Computed values

Compound; Symmetry; System; Theory; Remark; Isotropic hf interaction constant a of ⁶⁹Ga [MHz]; Dipolar hyperfine coupling T(⁶⁹Ga) (A∥ = A_iso + 2T) [MHz]
wurtzite gallium(III) nitride; P63mc; Cu dopant on a Ga site (CuGa), charge 0, spin 1, about Cs symmetry, nucleus: Ga with 4 N at 1.94 to 1.96 Å, 3.23 Å from the atom with the most spin; DD-PBE0 on HSE06 geometries; the isotropic part lacks core polarization; -19.2; 1.35